{"compound": "Pd3InSi4", "space_group": "Pm", "method": "r2SCAN meta-GGA", "cell volume per atom [Å3/atom]": 17.3}
{"compound": "BiSc2O5", "space_group": "P1", "method": "r²SCAN+rVV10", "calculated band gap [eV]": 1.57}
{"compound": "cubic HfZn5", "space_group": "F-43m, no. 216", "system": "non-spin-polarized", "method": "r2SCAN meta-GGA", "mass density [g/cc]": 9.05, "cohesive energy [eV per atom]": 2.27, "total density of states (TDOS) at EF [per eV per atom]": 0.38}
{"compound": "L12 TiNi3", "space_group": "Pm-3m", "method": "r2SCAN meta-GGA", "G-modulus [GPa]": 107, "Young's modulus [GPa]": 276}
{"compound": "NbSiO4", "space_group": "P1", "method": "r2SCAN meta-GGA", "heat of formation [eV per atom]": -2.87}
{"compound": "monoclinic AlCrPtSe4", "space_group": "P2_1/m, no. 11", "method": "r²SCAN+rVV10", "heat of formation [eV per atom]": -0.77}
{"compound": "monoclinic Bi2HfNiO6", "space_group": "P2_1/c, no. 14", "method": "r²SCAN+U+rVV10", "heat of formation [eV per atom]": -2.03}
{"compound": "C15 LaNi2", "space_group": "Fd-3m", "method": "r2SCAN meta-GGA", "bulk modulus [GPa]": 110}
{"compound": "Al(NO3)2F", "space_group": "C2/c", "method": "r²SCAN+rVV10", "cell volume per atom [Å3/atom]": 11.1}
{"compound": "monoclinic Cd3Cr9S15Te", "space_group": "Pm, no. 6", "method": "r2SCAN meta-GGA", "max. atomic moment [Bohr magnetons]": 3.28, "spontaneous magnetization [T]": 0.60, "min(E_non-FM) − EFM [meV per magnetic atom]": 4}
{"compound": "monoclinic BiCoGeO5", "space_group": "P2_1/c, no. 14", "method": "r²SCAN+U+rVV10", "heat of formation [eV per atom]": -1.50}
{"compound": "SrFe12O19", "space_group": "P63/mmc", "method": "r²SCAN+U", "bulk modulus [GPa]": 183}
{"compound": "tetragonal CoMnSi2Y(104) surface", "space_group": "P4/nmm, no. 129", "method": "r2SCAN meta-GGA", "surface energy [J m⁻²]": 1.71}
{"compound": "Fe3Pt4", "space_group": "R3", "method": "r2SCAN meta-GGA", "heat of formation [eV per atom]": -0.25}
{"compound": "hexagonal Li7O3", "space_group": "P6_3/mmc, no. 194", "method": "r2SCAN meta-GGA", "heat of formation [eV per atom]": -1.59}
{"compound": "tetragonal Ba3O7Ru2", "space_group": "I4/mmm, no. 139", "method": "r2SCAN meta-GGA", "calculated band gap [eV]": 0.00}